Simulation summary

At the r2SCAN level, Sc3Ni6Zn2In in Immm shows an average distance d_avg from Zn to the 8 nearest atoms of 2.595 Å.